DFT results

non-crystalline Al2O3 layer over a non-crystalline InGa3Zn2O8 underlayer, O vacancy (charge +2; 0.2 Å into the amorphous InGa3Zn2O8 from the interface; nearest its centre are O at 1.9 Å, O at 2.2 Å and Al at 2.2 Å) in a stack / PBEsol on HSE06 geometries (remark: atoms' shifts narrowly missed their lab check; one small model of the interface; includes a wider rearrangement of the stack) / change in initial-state O 1s binding energy caused by the defect at one atom 2.6 Å from its centre: 0.16 eV / change in initial-state Zn 2p binding energy caused by the defect at one atom 2.8 Å from its centre: 1.38 eV / change in initial-state Al 2p binding energy caused by the defect at one atom 2.9 Å from its centre: 0.09 eV / change in initial-state O 1s binding energy caused by the defect at one atom 2.9 Å from its centre: 0.35 eV / change in initial-state O 1s binding energy caused by the defect at one atom 3.1 Å from its centre: -0.22 eV / initial-state contribution to the defect-induced O 1s binding-energy shift ΔE_B of an individual atom 3.2 Å from the defect center (algebraically lower of 2 distinct shifts at that distance): 0.15 eV
non-crystalline Al2O3 layer over a non-crystalline InGaZnO4 underlayer, O vacancy with added S (charge +2; 0.7 Å into the amorphous InGaZnO4 from the interface; nearest its centre are S at 0.0 Å, O at 1.7 Å and In at 2.4 Å) in a stack / PBEsol on HSE06 geometries (remark: atoms' shifts narrowly missed their lab check; one small model of the interface; includes a wider rearrangement of the stack; atoms move off their sites) / change in initial-state O 1s binding energy caused by the defect at one atom 3.3 Å from its centre: 0.26 eV / change in initial-state Al 2p binding energy caused by the defect at one atom 3.3 Å from its centre: 0.30 eV / change in initial-state Ga 2p binding energy caused by the defect at one atom 3.5 Å from its centre: 0.31 eV / change in initial-state Zn 2p binding energy caused by the defect at one atom 3.5 Å from its centre: 0.19 eV
HfO2 on SiO2/Si(001), Si dangling bond (backed by two Si and one O) with B in place of the Si (charge 0; 1.0 Å into the Si from the Si/SiO2 interface at the channel's upper face; nearest its centre are B at 0.0 Å, O at 1.4 Å and Si at 2.1 Å) in a stack / PBEsol on HSE06 geometries (remark: atoms' shifts narrowly missed their lab check; one small model of the interface) / change in initial-state O 1s binding energy caused by the defect at one atom 1.4 Å from its centre: 0.47 eV / mean initial-state Si 2p core-level shift (CLS) in binding energy due to the defect for 2 atoms at 2.1 Å from its centre: 0.00 eV / change in initial-state Si 2p binding energy caused by the defect at one atom 2.8 Å from its centre: 0.14 eV / change in initial-state Si 2p binding energy caused by the defect at one atom 3.1 Å from its centre: 0.03 eV / change in initial-state Si 2p binding energy caused by the defect at one atom 3.2 Å from its centre: 0.04 eV / change in initial-state O 1s binding energy caused by the defect at one atom 3.4 Å from its centre: 0.00 eV
amorphous ZrO2 sandwiched between TiN(001) electrodes with 5.2 additional O atoms/nm², O vacancy (4.1 Å into the amorphous ZrO2 from the electrode's outer plane; nearest its centre are O at 1.4 Å, Zr at 1.7 Å and O at 1.9 Å) in a stack / PBEsol on r2SCAN geometries (remark: atoms' shifts narrowly missed their lab check; one small model of the interface; includes a wider rearrangement of the stack; atoms move off their sites; a lower structure may be missing) / change in initial-state O 1s binding energy caused by the defect at one atom 3.3 Å from its centre: 0.14 eV / change in initial-state Zr 3d binding energy caused by the defect at one atom 3.5 Å from its centre: -0.04 eV / change in initial-state O 1s binding energy caused by the defect at one atom 3.5 Å from its centre: -0.10 eV / initial-state contribution to the defect-induced Zr 3d binding-energy shift ΔE_B of an individual atom 3.7 Å from the defect center (algebraically lower of 2 distinct shifts at that distance): 0.11 eV / defect-induced chemical shift of the zirconium 3d binding energy (initial state, one atom, higher-valued of 2 environments at 3.7 Å from the defect centre): 0.37 eV
amorphous Al2O3 on monolayer WSe2, O dangling bond (backed by two Al) (charge -1; 1.3 Å into the amorphous Al2O3 from the interface; nearest its centre are O at 0.0 Å, Al at 1.7 Å and Al at 1.7 Å) in a stack / PBEsol on HSE06+D3(BJ) geometries (remark: atoms' shifts narrowly missed their lab check; one small model of the interface) / change in initial-state O 1s binding energy caused by the defect at one atom 0.0 Å from its centre: -2.84 eV / initial-state contribution to the defect-induced Al 2p binding-energy shift ΔE_B of an individual atom 1.7 Å from the defect center (algebraically lower of 2 distinct shifts at that distance): -1.09 eV / defect-induced chemical shift of the aluminum 2p binding energy (initial state, one atom, higher-valued of 2 environments at 1.7 Å from the defect centre): -0.69 eV / change in initial-state O 1s binding energy caused by the defect at one atom 2.6 Å from its centre: 0.07 eV / initial-state contribution to the defect-induced O 1s binding-energy shift ΔE_B of an individual atom 2.8 Å from the defect center (algebraically lower of 2 distinct shifts at that distance): -0.50 eV / defect-induced chemical shift of the oxygen 1s binding energy (initial state, one atom, higher-valued of 2 environments at 2.8 Å from the defect centre): -0.39 eV
a-SiO2/a-InGaZnO4 stack (model 2), O vacancy (charge +2; 2.9 Å into the amorphous SiO2 from the interface; nearest its centre are O at 2.6 Å, O at 2.6 Å and O at 2.7 Å) in a stack / PBEsol on HSE06 geometries (remark: atoms' shifts narrowly missed their lab check; one small model of the interface; includes a wider rearrangement of the stack; atoms move off their sites) / initial-state contribution to the defect-induced O 1s binding-energy shift ΔE_B of an individual atom 2.6 Å from the defect center (algebraically lower of 2 distinct shifts at that distance): 0.42 eV / defect-induced chemical shift of the oxygen 1s binding energy (initial state, one atom, higher-valued of 2 environments at 2.6 Å from the defect centre): 0.64 eV / initial-state contribution to the defect-induced O 1s binding-energy shift ΔE_B of an individual atom 2.7 Å from the defect center (algebraically lower of 2 distinct shifts at that distance): 0.79 eV / defect-induced chemical shift of the oxygen 1s binding energy (initial state, one atom, higher-valued of 2 environments at 2.7 Å from the defect centre): 0.94 eV / change in initial-state Si 2p binding energy caused by the defect at one atom 2.8 Å from its centre: 0.60 eV / change in initial-state In 3d binding energy caused by the defect at one atom 2.9 Å from its centre: 1.17 eV
non-crystalline Al2O3 layer over a non-crystalline InGaZn4O7 underlayer, interstitial H (charge +1; 6.9 Å into the amorphous InGaZn4O7 from the interface; nearest its centre are H at 0.0 Å, O at 1.0 Å and O at 2.1 Å) in a stack / PBEsol on HSE06 geometries (remark: atoms' shifts narrowly missed their lab check; one small model of the interface; atoms move off their sites) / change in initial-state O 1s binding energy caused by the defect at one atom 1.0 Å from its centre: 1.10 eV / change in initial-state O 1s binding energy caused by the defect at one atom 2.1 Å from its centre: 0.22 eV / change in initial-state O 1s binding energy caused by the defect at one atom 2.3 Å from its centre: 0.21 eV / change in initial-state Zn 2p binding energy caused by the defect at one atom 2.5 Å from its centre: 0.16 eV / change in initial-state In 3d binding energy caused by the defect at one atom 2.6 Å from its centre: -0.19 eV / change in initial-state O 1s binding energy caused by the defect at one atom 2.7 Å from its centre: 0.36 eV
nitrided SiO2/4H-SiC (polar faces), interstitial H (charge +1; 0.2 Å into the amorphous SiO2 from the interface at the C face (000-1) of 4H-SiC; nearest its centre are H at 0.0 Å, N at 1.0 Å and Si at 2.4 Å) in a stack / PBEsol on HSE06 geometries (remark: atoms' shifts narrowly missed their lab check; one small model of the interface) / change in initial-state O 1s binding energy caused by the defect at one atom 3.5 Å from its centre: 0.40 eV / change in initial-state Si 2p binding energy caused by the defect at one atom 3.5 Å from its centre: 0.47 eV